α-cristobalite SiO₂(101) with 4.9 single Si-OH groups per nm², reaction O-H* + SiMe3(NMe2) → O-SiMe2(NMe2)* + CH4 (first ligand exchange), 1.63 nm² cell; r²SCAN+rVV10; TS distance between the H and C atoms that become bonded: 1.17 Å; TS distance between the Si and O atoms that become bonded: 2.66 Å; R(O-H) in the transition-state geometry, bond broken: 1.61 Å; R(Si-C) in the transition-state geometry, bond broken: 2.31 Å; lower-bound estimate of the transition structure's imaginary frequency: 164 1/cm